Computed values

[r²SCAN+rVV10] Ta4LiSe8 [#12]: energy of formation = -1.03 eV/atom
[r²SCAN+rVV10] SnThSe3 [#63], Vac_Se^{×} center: change of the net moment by a vacancy = 0.00 μB
[derived from HSE06, and from the study of doping limits (r²SCAN+rVV10, against HSE06's band edges)] SnMgLi2Se4 [#7]: span between the two doping limits = 1.15 eV
[r²SCAN] Ta2TiCN2 [#194]: energy of formation = -1.28 eV/atom
[r²SCAN] KC2Sb [Cmcm]: energy of formation = -0.25 eV/atom
[r²SCAN] TiScCN [#123]: volume = 10.8 Å³/atom
[r²SCAN] Ta4Ti6Sc6C15 [#229] (remark: the magnetic order is undecided): largest atomic moment = 0.02 μB, magnetisation = 0.03 T, size of the spin polarisation at Fermi level = 24 %
[r²SCAN+rVV10] Sr3Yb2As3 [P63/mcm]: energy of formation = -1.25 eV/atom
[r²SCAN] NbScSi [#139], (001) surface plane: work function = 2.93 eV
[r²SCAN+rVV10] ordered Mg0.5Zn0.5O [#141]: energy of formation = -2.31 eV/atom
[PBEsol] Cu4Ca3Si2 [#65]: density = 4.12 g/cm³, energy above competing phases = 104 meV/atom, states at Fermi level = 0.48 per eV per atom
[r²SCAN] WO2 [I4/m]: net moment = 0.00 μB/atom
[DD-r²SCANH with spin-orbit coupling] LuBiO4 [P4/nbm]: excess of the least direct gap over the band gap by DD-r2SCANH = 0.07 eV
[r²SCAN] Ba2Sr3O9 [#1]: volume = 15.8 Å³/atom
[r²SCAN] HfSc8B12N2F [#160]: energy of formation = -1.28 eV/atom
[r²SCAN] zinc-blende BSb, (311) surface plane (remark: may be polar): surface energy = 1.27 J/m2
[r²SCAN] Ru2TlAs2 [I4/mmm], (001) surface: work function = 3.88 eV
[r²SCANh] Zr22UCaO24N16 [#25]: volume = 14.4 Å³/atom
[r²SCAN] CoMn3Si4 [#146], (11-23) surface plane: surface energy = 1.82 J/m2
[r²SCAN] LuGaZrSn4O13 [C2/m], (101) surface: ionization energy = 6.93 eV
[r²SCAN] Cd3SnSF6 [P1]: net moment = 0.00 μB/atom
[HSE06 with spin-orbit coupling] ScSbSe3 [R3m]: excess of the least direct gap over the band gap by HSE06 with spin-orbit coupling = 0.00 eV, narrowing of HSE06's band gap by spin-orbit coupling = 0.26 eV
[r²SCAN] IrGaO4 [#65]: bulk modulus = 236 GPa
[r²SCAN] V4WSi3 [I4/mcm]: energy of formation = -0.52 eV/atom